{"compound": "TmPO4", "space_group": "I41/amd", "system": "300 K", "method": "r2SCAN meta-GGA", "median free path (heat carriers) [nm]": 90, "median speed (heat carriers) [km/s]": 3.4, "median lifetime (heat carriers) [ps]": 24}